Calculated properties

MnCo2Ge (Fm-3m), -4.5% biaxial strain in the (001) plane / PET-OMat-S (machine-learned potential) / cell volume per atom 11.4 Å3/atom
chalcopyrite AgInSe2 (No. 122) / PBEsol+D3 (remark: doubtful: it includes the strain energy of another functional's geometry) / E_f -0.36 eV per atom; vs observed: formation enthalpy = -241.8 kJ/mol
In3Al2NAs4 (No. 44) / GFN1-xTB (tight binding) / minimum optical phonon frequency ω_min at the Γ point (imaginary modes negative) -45.60 cm⁻¹
NaLaTi2O6 (No. 146) / HSE12s (remark: doubtful; without LO-TO splitting) / top zone-centre optical mode 878 cm⁻¹
BeHg3S2Se2 (No. 42), (001) biaxial strain, ε = -1% / vdW-DF-cx / cell volume per atom 23.8 Å3/atom
ordered In0.5Ga0.25Al0.25P (No. 156) / DFT (PBEsol) / cell volume per atom 22.8 Å3/atom
Ti2NbSi3 (P-6m2) / DFT (PBEsol) / ρλ figure of merit for c-axis transport 41.25 10⁻¹⁶ Ω m²
TaNb2W3 (No. 123) / RPA@r2SCAN / E_f -0.05 eV per atom
Pd2Cu (No. 194) / DFT (PBEsol) / basal-plane ρ_e-ph at 300 K 5.538 μΩ cm / 300 K lattice-scattering resistivity along c 7.885 μΩ cm / λ 0.208 / electron mean free path at 300 K 12.66 nm
ordered Sc0.25In0.25Al0.5N (No. 82) / DFT-LDA / cell volume per atom 12.1 Å3/atom
Ag2SnSTe2 (No. 156) / HSE06 hybrid DFT / DOS near E_F (about ±0.2 eV) 0.475 states/eV per atom
Ni3O8 (No. 148) / DFT (PBEsol) (remark: not the ground state; doubtful: two programs disagree under PBEsol) / E_f -0.41 eV per atom